Formula	Case	Theory	Remark	log10(rate on TaN(100) / rate on SiO$_{2}$) at 150 °C	log10(rate on TaN(100) / rate on SiO$_{2}$) at 250 °C	log10(rate on TaN(100) / rate on SiO$_{2}$) at 350 °C
bare cubic TaN(100), distorted versus amorphous SiO2 with 4.1 OH per nm²	initial uptake of (cyclopentadienyl)tris(dimethylamido)hafnium with no inhibitor, precursor at 10 Pa	transition-state theory on rev-vdW-DF2//r²SCAN+rVV10 (no better than guessing on published processes)	this method missed its lab check on sticking probabilities; first steps on ideal surfaces, not a film's selectivity; one patch of a glass that a learned potential made; the slab has a lower form; this approach missed its lab check on selectivity; uptake on TaN(100) may be too high	0.0	0.0	0.0